DFT results

r2SCAN+U predicts that Fe$_{2}$SiO$_{4}$ spinel has a theoretical density of 4.82 g/cm^3 and an energy relative to competing phases of 16 meV per atom. Measurements on it find a density of 4.85 g/cm³ (spinel). Boltzmann equation in PET-MAD, on a structure that the potential relaxed and DFT didn't gives LiBeN in F-43m (temperature: 300) a MLIP-BTE fraction of phonon thermal conductivity arising from intermode tunneling at 300 K of 4.51 %, a fractional four-phonon scattering rate Γ$_{4}$/Γ$_{tot}$ of heat-carrying phonons at 300 K from the Boltzmann transport equation (BTE) using an ML interatomic potential of 9.5 %, a Λ$_{50}$ at 300 K (phonon BTE, MLIP) of 14.0 nm, a κ$_{lat}$ (a axis, 300 K, MLIP-BTE) of 19.51 W/mK, a lattice thermal conductivity along the b axis at 300 K from the Boltzmann transport equation with a machine-learning potential of 19.51 W/mK and a κ$_{L}$ along c at 300 K (MLIP-BTE) of 19.51 W/mK. r2SCAN+rVV10 predicts that Li$_{2}$Cd$_{5}$SiTe$_{8}$ in I$\bar{4}$m2 has a G-modulus of 11 GPa and a tensile modulus of 30 GPa. DFT-r2SCAN gives MnAl$_{3}$N$_{4}$ in P$\bar{4}$3m a plasma energy (minimum over polarisation directions) of 2.34 eV, a second-largest principal plasma energy ħω_p as a fraction of the largest of 1, an α$_{sol}$ (flat surface) of 74 %, a daylight transmittance at a film thickness of 200 nm of 46 %, a localized surface plasmon resonance quality factor −ε$_{1}$/ε$_{2}$ at 555 nm of 0.00 and a reflectance at 555 nm of 7 %. r2SCAN+U predicts that Hf$_{2}$MoO$_{6}$ in P$\bar{1}$ has a volume of 11 Å^3/atom. DFT-r2SCAN gives YSbO$_{4}$(001) in P$\bar{1}$ a surface formation energy of 1.2 J/m². AMSET without the carriers' screening of phonons (r2SCAN's bands fitted to HSE06's, with spin-orbit coupling) gives beta-PtI$_{2}$ in P2$_{1}$/c an AMSET thermopower at n = 10¹⁹ cm⁻³ and T = 900 K of -543 μV/K and an inverse electron lifetime due to polar phonons in the impurity-free crystal at 900 K of 102.1 per ps. DFT-r2SCAN gives LiCoPd$_{2}$Be$_{14}$ in P3m1 a theoretical density of 4.25 g/cm^3, an energy relative to competing phases of 15 meV per atom, an atomization energy per atom of 4.01 eV/atom and a density of states at the Fermi energy of 0.21 per eV per atom. AMSET without the carriers' screening of phonons (r2SCAN's bands fitted to HSE06's, with spin-orbit coupling) gives Sn2SbTe2 in R3m (temperature: 300, bands: hse06, carriers: electrons, doping: 19) an electron mobility at 300 K (AMSET) of 595 cm2/V·s, an AMSET electron mobility along the second-best axis at 300 K of 602 cm2/V·s, a polar optical phonon (POP) fraction of intrinsic electron scattering at 300 K of 71 %, an inverse electron lifetime due to polar phonons in the impurity-free crystal at 300 K of 13.6 per ps, an AMSET carrier mobility at an n-type doping level of 10¹⁹ cm⁻³ and T = 300 K of 551 cm2/V·s and a σ (AMSET, n$_{e}$ = 10¹⁹ cm⁻³, T = 300 K) of 885 S/cm. r2SCAN+rVV10 gives Tl$_{4}$Zr$_{3}$Te$_{8}$ in P4$_{1}$32 a G-modulus of 17 GPa and a tensile modulus of 42 GPa. DFT-r2SCAN predicts that the (210) surface of K4Tl4Al6Si6O24ClF in P23 (remark: perhaps lowered by a distortion) has a surface formation energy of 1.2 J/m². DD-r2SCANH predicts that ordered Na$_{0.5}$Li$_{0.5}$BC in P6$_{3}$/mmc has a lowest direct band-to-band transition energy minus band gap in DD-r2SCANH of 0.01 eV. DFT-r2SCAN gives NbCu$_{2}$ in P6/mmm (spin polarisation off) a G-modulus of 89.2 GPa and a tensile modulus of 230 GPa. r2SCAN with the gap of HSE06, with independent particles gives SiSeS in P3$_{2}$21 an Im(ñ) of the film at 193 nm of 1.15 and a film n at 193 nm of 2.24. optB86b-vdW gives Bi$_{4}$Te$_{2}$S in R$\bar{3}$m a formation energy from the elements of -0.2 eV/atom. DFT-r2SCAN gives the (20$\bar{2}$1) facet of YAH (YAlO$_{3}$) (remark: may be polar) a surface formation energy of 1.1 J/m². r2SCANh predicts that Sr$_{3}$Cd$_{3}$Sb$_{4}$ in I$\bar{4}$3d has a volume of 30 Å^3/atom. DFT-r2SCAN predicts that delta-WN(10$\bar{1}$1) has a surface formation energy of 1.6 J/m². r2SCAN+rVV10 predicts that PbSn$_{2}$GeTe$_{4}$ in Pm has a formation energy from the elements of -0.2 eV/atom. DFT-r2SCAN predicts that Y$_{2}$NS(10$\bar{1}$4) in R$\bar{3}$m has an electron work function of 2.0 eV. DFT-r2SCAN predicts that chalcopyrite CdSiP$_{2}$ has a maximum directional lattice thermal conductivity at 300 K from the Boltzmann transport equation with r2SCAN of 13.09 W/mK. DFT-r2SCAN gives Ca$_{2}$BeSi$_{3}$ in P6/mmm a G-modulus of 56 GPa and a tensile modulus of 133 GPa. r2SCAN+U+rVV10 predicts that the (201) surface of SrNiO3 in C2/m (no spin) (remark: may be polar) has a surface formation energy of 1.5 J/m². DFT-HSE06 predicts that YAlN2 in P3121 has a magnetic moment of 0.0 μB/atom.